Computed values

Q: What does AM05+U+SOC give for BiCrI$_{6}$ (space group C2)?
A: The net magnetization is 0.38 μB/atom.

Q: What does PBEsol+SOC give for Mn$_{2}$Cr$_{3}$AlS$_{8}$ (space group R$\bar{3}$m)?
A: The net magnetization is 0.07 μB/atom.

Task: estimate the DFT (LDA) result for Y$_{2}$Co$_{6}$Al$_{3}$B (space group P$\bar{6}$m2) (constrained to the Y$_{2}$Ir$_{6}$Al$_{3}$B lattice).
Answer: net magnetization 0.00 μB/atom

Q: What does DFT-PBEsol give for GdNiSn$_{4}$Ge$_{2}$ (space group R$\bar{3}$m)?
A: The net magnetization is 0.87 μB/atom.

Task: estimate the OFR2 result for Mn$_{2}$OsSi (space group F$\bar{4}$3m) (constrained to the Mn$_{2}$FeSi lattice).
Answer: net magnetization 0.51 μB/atom

Q: What does DFT-HSE06 give for MgCdCo$_{2}$Ni$_{2}$In$_{2}$ (space group P$\bar{4}$m2) (at 4 GPa)?
A: The net magnetization is 0.42 μB/atom.

Q: What does DFT-PBEsol give for PbMoF6 (space group P312) (-3% uniaxial strain along [0001])?
A: The net magnetization is 0.25 μB/atom.

Q: What does optB88-vdW give for MnRuZn$_{4}$ (space group Immm) (remark: not the ground state)?
A: The net magnetization is 0.62 μB/atom.

Task: estimate the DFT (LDA) result for Cs2NaVI6 (space group P-3m1) (+1.5% shear strain between [1-100] and [0001]).
Answer: net magnetization 0.20 μB/atom

Task: estimate the HISS result for Fe$_{3}$Pt$_{12}$Al (space group P4/mmm) (ε$_{biax}$ = +2.25% in the (001) plane, all other strains zero).
Answer: net magnetization 0.49 μB/atom

Q: What does DFT-PBEsol give for TiCoCu (space group I4mm)?
A: The net magnetization is 0.10 μB/atom.

Q: What does DFT-HSE06 give for SrMnNiSi$_{2}$ (space group C2)?
A: The net magnetization is 0.66 μB/atom.